{"compound": "AgGeF5", "space_group": "C2/c", "method": "r²SCAN", "electric field gradient Vzz at Ag [×10²¹ V/m²]": -3.23, "Ag quadrupolar asymmetry parameter ηQ": 0.17, "electric field gradient Vzz at Ge [×10²¹ V/m²]": 15.0, "Ge quadrupolar asymmetry parameter ηQ": 0.20, "Ge quadrupolar coupling constant CQ (absolute value) [MHz]": 70.9, "highest Ge NQR frequency [MHz]": 11.8}
{"compound": "rhombohedral Ca-Ir-Cu compound Ca2IrCu3", "space_group": "R-3m", "method": "r²SCAN", "optical reflectivity R at 450 nm [%]": 59, "optical reflectivity R at 550 nm [%]": 62, "optical reflectivity R at 633 nm [%]": 61, "optical reflectivity R at 650 nm [%]": 60}